{"formula": "orthorhombic CuO3Ta", "sg": "Cmcm", "case": "neutral missing O atom (v_O) (3-fold site), 30-atom simulation cell, with respect to the elemental phases", "xc": "PBEsol", "remark": "doubtful: it includes the strain energy of another functional's geometry", "formation energy E_f [eV]": 4.2}